α-cristobalite SiO₂(101) surface with 4.9 single silanol groups per nm², band of the O-H stretch of OH bonded to Hf (the higher in wavenumber of 2 such; one mode per cell) at the reacting site after the step Hf-O-H* + Ti(OMe)4 → Hf-O-Ti(OMe)3* + MeOH (earlier: HfCl4 binds at O-H and loses Cl as HCl, then H2O replaces the grafted group's Cl with OH, releasing HCl (three times)), 1.6 nm² supercell; DFT-PBEsol (remark: the product may have lower forms); mean length of the stretching bonds 0.967 Å
β-Si3N4(0001) with 6.0 NH2 and 6.0 NH per nm², band of the antisymmetric C-H stretch of CH3 bonded to N (the higher in wavenumber of 2 such; 2 modes per cell) at the reacting site after the step N-Hf(NH2)(NMe2)2* + NH3 → N-Hf(NH2)2(NMe2)* + HNMe2 (earlier: Hf(NMe2)4 binds at N-H and loses NMe2 as HNMe2, then NH3 replaces the grafted group's NMe2 with NH2, releasing HNMe2), 1.5 nm² cell; DFT-PBEsol (remark: another conformer than in r2SCAN+rVV10; the product may have lower forms); mean length of the stretching bonds 1.104 Å
hydroxylated monoclinic HfO₂(1̄11) with terminal and bridging OH densities of 2.3 and 2.3 nm⁻² respectively, band of the antisymmetric C-H stretch of CH2 bonded to two C (one mode per cell) at the reacting site after the step O-H* + Ru(EtCp)(dmpd) → O-Ru(EtCp)* + Hdmpd (dmpd = 2,4-dimethylpentadienyl), 1.3 nm² supercell; r²SCAN+rVV10 (remark: the product may have lower forms); mean length of the stretching bonds 1.096 Å; Cartesian force constant between the bond's two atoms (along the bond) 29.0 eV/Å²
bare Ru(0001) surface, band of the Co-C stretch of C bonded to Co, O and three Ru (one mode per cell) at the reacting site after the step CoCp(CO)2 → Co(C5H5)(CO)* + CO*, 1.0 nm² supercell; rev-vdW-DF2 (remark: the product may have lower forms); mean length of the stretching bonds 1.807 Å